Computed values

| crystal | system | theory | remark | E_seg at the most stable site vs. the same site type in bulk RuAl (negative if bound) [eV] |
|---|---|---|---|---|
| CsCl-type RuAl bicrystal with Al-for-Ru substitution at its Σ5 (310)[001] symmetric tilt boundary | with 1.18 solute atoms per square nanometre | DFT (r2SCAN) | not checked against measurements | -0.97 |